* gaseous Al(CH3CH(CH3)O)(N(CH3)2)2, 10 Pa diluted in 100 Pa N2: unimolecular rate theory on ωB97M-V//PBE0-D3(BJ) (remark: this method missed its lab check on main-group rates) log10 of the total first-order rate constant for one-step unimolecular decomposition, in s⁻¹, at 100 °C -8.1, log10 of the total first-order rate constant for one-step unimolecular decomposition, in s⁻¹, at 200 °C -3.6, log10 of the total first-order rate constant for one-step unimolecular decomposition, in s⁻¹, at 300 °C -0.6, log10 of the total first-order rate constant for one-step unimolecular decomposition, in s⁻¹, at 400 °C 1.6, T_dec (total one-step unimolecular decomposition rate = 0.01 s⁻¹) 245 °C
* aqueous-phase Ge–H bond cleavage by H2O in a Ge(GeH3)2F–H cluster representing germanium, in neat water with 3 additional explicit waters, associative route: r²SCAN-D4/SMD//B3LYP-D4 (remark: this method missed its lab check; the change with temperature is unreliable; ωB97M-V's barriers for Ge and SiGe are far above those from measured etch rates) common logarithm of the transition-state theory (TST) rate per bond per second in pure water at 80 °C -5.2, common logarithm of the transition-state theory (TST) rate per bond per second in pure water at 160 °C -3.5